Computed values

| Crystal | Symmetry | System | Method | Remark | Solute-induced change in volume ΔV per atom of carbon, referenced to the pure matrix [Å³] |
|---|---|---|---|---|---|
| silicon | Fd-3m | ordered alloy with C substituting for 1 of 32 Si atoms, Si₃₁C (I-43m), uncharged cell | DFT (r2SCAN) | good to about 1 Å³ | -24.8 |